Calculated properties

- Ni3Ga [Pm-3m, cubic]: r²SCAN density 9.21 g/cm³, energy above competing phases -23 meV/atom, cohesive energy 4.48 eV/atom, states at Fermi level 0.52 per eV per atom
- MoZn6 [C2/m, monoclinic]: r²SCAN density 8.09 g/cm³, energy above competing phases 136 meV/atom, cohesive energy 1.97 eV/atom, states at Fermi level 0.38 per eV per atom
- BaTe3O7 [P2_1/c, monoclinic]: r²SCAN density 5.73 g/cm³, energy above competing phases -6 meV/atom, cohesive energy 4.17 eV/atom
- CsPrS2 [R-3m, rhombohedral]: r²SCAN density 4.38 g/cm³, energy above competing phases -149 meV/atom
- Cd3BeTe4 [I-42m, tetragonal]: r2SCAN+rVV10 density 5.73 g/cm³, energy above competing phases 15 meV/atom, cohesive energy 2.72 eV/atom
- NiAsO3 [P2_1/c, monoclinic]: r2SCAN+U density 5.01 g/cm³, energy above competing phases 104 meV/atom
- MgBe2Te3 [Cc, monoclinic]: r²SCAN density 4.52 g/cm³, energy above competing phases 44 meV/atom, cohesive energy 3.30 eV/atom
- Ho4MgS7 [Cm, monoclinic]: r2SCAN+rVV10 density 5.86 g/cm³, energy above competing phases 19 meV/atom
- V8O [P-1]: r2SCAN+rVV10 density 6.32 g/cm³, energy above competing phases 21 meV/atom, cohesive energy 5.24 eV/atom, states at Fermi level 1.02 per eV per atom
- C4N4Te [P2_12_12_1, orthorhombic]: r²SCAN density 2.39 g/cm³, energy above competing phases 538 meV/atom, cohesive energy 5.23 eV/atom
- β-VTeO4: r2SCAN+U density 4.95 g/cm³, energy above competing phases 10 meV/atom
- half-Heusler TiNiSn [F-43m]: r2SCAN+rVV10 density 7.34 g/cm³, energy above competing phases -135 meV/atom, cohesive energy 5.03 eV/atom [lab value: density = 7.14 g/cm³ (AgAsMg type, powder, X-ray density)]
- ScNbGe [P4/nmm, tetragonal]: r²SCAN density 6.13 g/cm³, energy above competing phases -28 meV/atom, cohesive energy 5.49 eV/atom, states at Fermi level 0.45 per eV per atom
- KNdO2 [R-3m, rhombohedral]: r²SCAN density 5.04 g/cm³, energy above competing phases -122 meV/atom [lab value: density = 5.16 g/cm³ (α-NaFeO2 type, X-ray density)]
- Sr3Ni6Si2P4 [Immm, orthorhombic]: r²SCAN density 5.31 g/cm³, energy above competing phases 63 meV/atom, cohesive energy 4.53 eV/atom, states at Fermi level 0.55 per eV per atom
- LaGa2 [P6/mmm, hexagonal]: r²SCAN density 6.44 g/cm³, energy above competing phases -73 meV/atom, cohesive energy 4.02 eV/atom, states at Fermi level 0.45 per eV per atom
- tin hexaselenohypodiphosphate (Sn2P2Se6) [Pc, monoclinic]: r2SCAN+rVV10 density 4.90 g/cm³, energy above competing phases 10 meV/atom, cohesive energy 3.32 eV/atom [lab value: Sn2P2Se6 (P21/c): density = 5.056 g/cm³ (single crystal, calculated from X-ray cell)]
- Y2Fe5Ni3B2 [P6mm, hexagonal]: r²SCAN density 7.03 g/cm³, energy above competing phases 21 meV/atom, cohesive energy 5.11 eV/atom, states at Fermi level 0.39 per eV per atom
- PtSn4 [Ccce]: GGA-PBEsol density 9.48 g/cm³, energy above competing phases -34 meV/atom, states at Fermi level 0.31 per eV per atom
- AgAuO2 [P21/c]: r²SCAN density 9.67 g/cm³, energy above competing phases -45 meV/atom, cohesive energy 3.22 eV/atom
- AgMg2AlTe4 [I-42m]: r²SCAN density 4.46 g/cm³, energy above competing phases 5 meV/atom, cohesive energy 3.11 eV/atom
- Cd3Te2Se [Cc, monoclinic]: r²SCAN density 5.63 g/cm³, energy above competing phases 8 meV/atom, cohesive energy 2.34 eV/atom
- Ca4MnFe3O10 [P2_1/c, monoclinic]: r2SCAN+U density 4.05 g/cm³, energy above competing phases 7 meV/atom
- C8N2F4 [C2, monoclinic]: r2SCAN+rVV10 density 1.70 g/cm³, energy above competing phases 425 meV/atom, cohesive energy 5.65 eV/atom
- RbGeH [P2_1/m, monoclinic]: r²SCAN density 3.45 g/cm³, energy above competing phases 4 meV/atom
- ordered Cd0.8Zn0.2S [R3m, rhombohedral]: r²SCAN density 4.64 g/cm³, energy above competing phases 24 meV/atom, cohesive energy 2.86 eV/atom
- AgInSeS [I2_12_12_1, orthorhombic]: r2SCAN+rVV10 density 5.37 g/cm³, energy above competing phases 5 meV/atom, cohesive energy 3.41 eV/atom
- LaAu2 [P6/mmm, hexagonal], without spin polarization: r²SCAN density 12.15 g/cm³, cohesive energy 4.46 eV/atom, states at Fermi level 0.723 per eV per atom
- Cu2MgGeTe4 [I-42m]: r2SCAN+rVV10 density 5.44 g/cm³, energy above competing phases 31 meV/atom, cohesive energy 3.33 eV/atom
- Ge2SiAs3 [C2/m]: r2SCAN+rVV10 density 4.70 g/cm³, energy above competing phases 2 meV/atom
- In3AlSb4 [P-43m]: r2SCAN+rVV10 density 5.47 g/cm³, energy above competing phases 202 meV/atom, cohesive energy 2.85 eV/atom, states at Fermi level 0.16 per eV per atom
- NaAu4In2 [I4/mmm, tetragonal]: r²SCAN density 12.09 g/cm³, energy above competing phases 54 meV/atom, cohesive energy 3.05 eV/atom, states at Fermi level 0.31 per eV per atom